Computed values

formula, system, functional, remark, result
vacant Ga site holding 2 added H near the interface between amorphous Al2O3 and the amorphous InGa3Zn2O8 beneath it, 2.2 Å into the a-InGa3Zn2O8 from interface 1, DFT-HSE06, one site in one model; includes a wider rearrangement of the stack; not checked against measurements, "total detachment energy of 2 H to free atoms at unchanged charge state +2 9.52 eV; total detachment energy of 2 H to free atoms at unchanged charge state +1 8.96 eV; total detachment energy of 2 H to free atoms at unchanged charge state 0 7.52 eV; total detachment energy of 2 H to free atoms at unchanged charge state -1 8.73 eV; energy required to remove 2 H as free atoms, with E_F at the mid-gap of amorphous InGa3Zn2O8 8.67 eV"
an O vacancy with added 2 H near the interface of amorphous HfO2 on amorphous InGa3Zn2O8, 1.4 Å into the amorphous InGa3Zn2O8 from interface 1, HISS, one site in one model; includes a wider rearrangement of the stack; a lower structure may be missing; the passivant doesn't stay bonded at the defect; not checked against measurements, "total detachment energy of 2 H to free atoms at unchanged charge state +2 6.13 eV; passivation energy gain relative to 2 free H atoms (positive = bound), for the Fermi level at E_V in a-InGa3Zn2O8 13.42 eV; energy required to remove 2 H as free atoms, with E_F at the mid-gap of amorphous InGa3Zn2O8 9.60 eV"